Compound & Symmetry & System & Functional & Remark & ²⁷Al CQ [MHz] & Local spin population from Voronoi analysis [electrons] \\
\hline
α-aluminum(III) oxide & R3̄c & Ir-on-Al substitution (Ir_Al), charge -2, spin 1, about C3 symmetry, nucleus: Al with 6 O at 1.81 to 2.08 Å, 2.76 Å from the atom with the most spin, mean of 3 alike & r2SCAN on HSE06 geometries & this charge is never the stable one & -2.93 & 0.001 \\
wurtzite aluminium nitride & - & Li–Ge complex (Li_Al–Ge_Al), charge +1, spin 1, about C1 symmetry, nucleus: Al with 4 N at 1.87 to 1.89 Å, 1.89 Å from the atom with the most spin, mean of 2 alike & DD-PBE0 on HSE06 geometries & the ground state is unsure & 4.26 & -0.001 \\